DFT-PBEsol gives tetragonal Hf$_{5}$Nb$_{3}$C$_{8}$ (space group P4/mmm) (+1.5% (100) biaxial strain) a volume of 12.0 Å³/atom.

DFT-PBE gives tetragonal TaVO$_{5}$ (space group P4/nmm) a formation energy of -2.64 eV/atom.

LAK gives cubic In$_{4}$P$_{3}$N (space group P$\bar{4}$3m) a formation energy of -0.29 eV/atom.

DFT-PBE gives orthorhombic ordered PtGe$_{0.25}$Si$_{0.75}$ (space group Cmc2$_{1}$) (-0.5% (001) biaxial strain) a density of states within about 0.4 eV of the Fermi level of 0.261 states/eV per atom, an energy relative to the unstrained cell of 0.626 meV/atom and a mean in-plane stress, positive in tension of -1.243 GPa.

MACE-MPA-0 (machine-learned potential) gives tetragonal YTiO$_{2}$S (space group P4/mmm) a formation energy of -2.46 eV/atom.

DFT (r2SCAN) predicts that rhombohedral PdNi$_{2}$In$_{3}$ (space group R3m) (at p = 4 GPa) has a volume of 17.7 Å³/atom.

DFT-PBEsol gives CsCdI2Br (space group Fmmm) a volume of 37.8 Å³/atom.

DFT-PBE predicts that cubic SrGeCrNbO$_{6}$ (space group F$\bar{4}$3m) has a mean electron effective mass of 0.40 m_e.

MACE-MPA-0 (machine-learned potential) predicts that tetragonal Y$_{2}$PN (space group P4/mmm) has a bulk modulus of 109 GPa.

DFT-PBEsol gives trigonal CdMn$_{2}$SiO$_{6}$ (space group P$\bar{3}$m1) (remark: not the ground state; doubtful) a largest spin moment on one atom of 3.550 μB.

DFT-PBE predicts that CaMg2Bi2 (space group P-3m1) (+1% uniaxial strain along [1-100]) has a calculated smallest direct gap of 0.488 eV.

DFT-PBEsol gives monoclinic Ca$_{2}$Mn$_{3}$O$_{8}$ (space group C2/m) a net magnetic moment of 0.69 μB/atom.